According to r²SCAN, the Ti_Si substitutional defect at the (111) twin boundary of MnP-type NiSi (segregant areal density 2.63 nm^-2) (remark: the solute changed the boundary's structure) has a closest Ti-Ni approach of 2.40 angstrom, a closest Ti-Si approach of 2.69 angstrom, a Bader charge q$_B$ of the Ti impurity of 1.45 e and a segregation-induced normal expansion of the grain boundary, relative to the undecorated boundary of 0.01 angstrom.